With r2SCAN + T-matrix and Boltzmann transport, we obtain for the Mgᵢ defect in diamond (C) (neutral charge state) (remark: this method missed its lab check) a defect concentration for a 10% reduction in lattice thermal conductivity at 300 K of 1e+18 cm⁻³ and a defect concentration for a 50% reduction in lattice thermal conductivity at 300 K of 1.3e+19 cm⁻³.